Calculated properties

The reaction O-H* + AlEt3 → O-AlEt2* + C2H6 (first ligand exchange) on hydroxylated hexagonal La2O3(0001), with 10.0 OH per nm² (1.20 nm² cell) was studied in transition-state theory on ωB97M-V//r2SCAN+rVV10 (remark: r2SCAN+rVV10 missed its lab check on barriers), where its log10 k_ads→TS (k in s⁻¹) at 100 °C equals 4.3, its log10 k_ads→TS (k in s⁻¹) at 200 °C equals 6.0, its log10 k_ads→TS (k in s⁻¹) at 300 °C equals 7.0 and its log10 k_ads→TS (k in s⁻¹) at 400 °C equals 7.8.
Within transition-state theory on r2SCAN+rVV10, the reaction O-H* + O-ZrBr3* → (O)2ZrBr2* + HBr (later ligand exchange; following O-H* + ZrBr4 → O-ZrBr3* + HBr; the grafted Zr is bonded to two O and one OH of the surface) on hydroxylated monoclinic ZrO2(-111), with 4.5 bridging OH per nm² (1.33 nm² cell) (remark: this method missed its lab check on barriers; may be largely strain; the products lie above the transition state; the saddle may be that of another motion) is found to have a log₁₀ of the first-order rate constant for crossing the barrier from an intermediate, in s⁻¹, at 100 °C of -13.2, a log₁₀ of the first-order rate constant for crossing the barrier from an intermediate, in s⁻¹, at 200 °C of -7.6, a log₁₀ of the first-order rate constant for crossing the barrier from an intermediate, in s⁻¹, at 300 °C of -3.9 and a log₁₀ of the first-order rate constant for crossing the barrier from an intermediate, in s⁻¹, at 400 °C of -1.4.
The ligand transfer F* + CH3COOH → CH3COO* + HF, which hands CH3COO to a top Hf atom (originally bonded to 6 F) on HfF4 (100) (1.52 nm² slab cell) was studied in transition-state theory on HSE06-D3(BJ)//r2SCAN+rVV10 (remark: r2SCAN+rVV10 missed its lab check on barriers; the products lie above the transition state), where its log10 k_ads→TS (s⁻¹) at 150 °C, adsorbed state as reactant equals -1.0, its log10 k_ads→TS (s⁻¹) at 250 °C, adsorbed state as reactant equals 1.6 and its log10 k_ads→TS (s⁻¹) at 350 °C, adsorbed state as reactant equals 3.3.
The reaction H2O(g) + H* → OH* + H2(g) (exchange with a surface group; the molecule's H atom bonds to the surface group's H atom, and the rest of the molecule stays on the surface) at a surface Al atom on otherwise clean AlN(10-10) (1.23 nm² cell) was studied in transition-state theory on RPBE//r2SCAN+rVV10 (remark: not checked against measurements), where its log10 k_ads→TS (k in s⁻¹) at 1100 °C equals 11.9, its log10 k_ads→TS (k in s⁻¹) at 1350 °C equals 12.2 and its log10 k_ads→TS (k in s⁻¹) at 1600 °C equals 12.4.